With DFT (PBEsol), we obtain for rhombohedral BiInSe2 (R3m) (remark: without LO-TO splitting) a highest zone-center phonon of 141 cm⁻¹.
Calculations on trigonal Pb4Cd2Se5Te (P-3m1) (under biaxial strain of +1.5% in the (0001) plane, other dimensions fixed) with DSH yield a calculated smallest direct gap of 0.799 eV.
With DFT (PBEsol), we obtain for cubic LiLuNiSn (F-43m) a formation energy of -0.61 eV per atom.
Calculations on tetragonal BaMgAu (P4/nmm) with HSE06 hybrid DFT yield a volume of 32.1 Å³ per atom.